Simulation summary

amorphous SiO2 with 4.1 Si-CH3 groups/nm², C atom (in C2H4O; bonded to H, O and C, and to C of the surface) of reacted MeCHO (turned into C3H7O (with CH3 from the slab, on Si)), θ = 0.69 nm⁻² by HSE06 ΔSCF on r2SCAN+rVV10 geometries (remark: its lab check passed, but had no case like this; one small patch, and a learned potential made the glass; other products may be lower) → EB(C 1s) (adsorbate-free surface E_vac = 0, calibrated to one experimental line) 291.31 eV
the reaction star-C4* → CCC* + C* on Si-terminated CoSi2(111), star-C4: three bare carbon atoms around a fourth by r2SCAN+rVV10//rev-vdW-DF2 (remark: the same calculation in rev-vdW-DF2 missed its lab check; the surface itself rearranges) → forward barrier Ea,fwd, referenced to the adsorbed reactant 1.40 eV
diamond cubic Si [Fd-3m], C on Si's site next to interstitial O, in its lowest form at each charge by DD-r2SCAN → Ω_rel at q = 0 -13.8 Å³, lowest (most negative or least positive) strain derivative of the formation energy among defect orientations, (001) biaxial tension, q = 0 94 meV/%, (dE_f/dε_∥)_max over orientations, (001) biaxial strain, tension positive, q = 0 115 meV/%, strain derivative of the defect formation energy for uniaxial stress along [110] (tensile strain positive), charge state 0, minimum over defect orientations -6 meV/%, maximum ∂E_form/∂ε over orientations, uniaxial tension along [110] with lateral relaxation, charge state 0 105 meV/%
aqueous equilibrium [Hf(H2O)8]⁴⁺ ⇌ [Hf(OH)(H2O)7]³⁺ + H⁺ by LC-ωPBE-D3(BJ)/SMD//B3LYP-D4 with no outer waters and a literature proton hydration energy (remark: the same calculation in ωB97M-V/SMD missed its lab check; the method's mean absolute error on like measurements is 4.1 log units) → acid dissociation exponent at 25 °C -5.4